{"compound": "PdNi", "system": "(001)-oriented slab, ~9 Å thick ({311} of the parent cubic lattice), outermost Pd replaced by Pt", "method": "r2SCAN", "net moment [μB/atom]": 0.62}
{"compound": "MnRu2Sn (110)", "space_group": "No. 225", "system": "film thickness 6.5 Å", "method": "r2SCAN", "remark": "not the ground state", "net moment [μB/atom]": 0.80}
{"compound": "Nd2CN2O2 (11-20)", "space_group": "No. 164", "system": "film thickness 3.8 Å", "method": "PBEsol", "net moment [μB/atom]": 0.86}
{"compound": "Ti3RhCo4Ir4", "space_group": "No. 10", "method": "PBEsol", "remark": "doubtful: two programs disagree under PBEsol", "net moment [μB/atom]": 0.02}
{"compound": "UAs2 (100)", "space_group": "No. 129", "system": "film thickness 9.8 Å", "method": "BEEF-vdW", "net moment [μB/atom]": 0.54}
{"compound": "VTe4", "space_group": "P4/nbm", "system": "sheet, 2 layers", "method": "TM", "net moment [μB/atom]": 0.24}
{"compound": "Mn2Fe4GeGa", "space_group": "No. 38", "method": "HSEsol", "net moment [μB/atom]": 2.13}
{"compound": "Gd2CCl (11-20)", "space_group": "No. 166", "system": "film thickness 7.3 Å", "method": "PBEsol", "net moment [μB/atom]": 3.67}
{"compound": "Ni4SnSiO8", "space_group": "No. 216", "method": "rSCAN", "net moment [μB/atom]": 0.57}
{"compound": "MnP-type FeAs (001)", "system": "film thickness 5.9 Å", "method": "HSE06", "remark": "not the ground state", "net moment [μB/atom]": 1.37}
{"compound": "Tl2MnSnCl6", "space_group": "R-3", "system": "(11-20) surface, 7.4 Å film", "method": "r2SCAN", "remark": "not the ground state", "net moment [μB/atom]": 0.50}
{"compound": "RbFeMo2O8", "space_group": "No. 147", "method": "PBEsol", "remark": "not the ground state", "net moment [μB/atom]": 0.42}
{"compound": "AgNiO2", "space_group": "C2/c", "system": "(001) surface, 5.0 Å film", "method": "PBEsol", "net moment [μB/atom]": 0.25}
{"compound": "CuGeO3 (010)", "space_group": "No. 14", "system": "film thickness 6.8 Å", "method": "r2SCAN", "remark": "doubtful: two programs disagree under PBEsol", "net moment [μB/atom]": 0.20}
{"compound": "Heusler UNi2In (110)", "system": "film thickness 4.5 Å", "method": "PBEsol", "net moment [μB/atom]": 0.56}
{"compound": "Nb4SiBi2", "system": "(100)-oriented slab, thickness ≈ 10 Å, indices referred to the ordered cell, V substituted for the outermost Nb", "method": "HSE03", "net moment [μB/atom]": 0.27}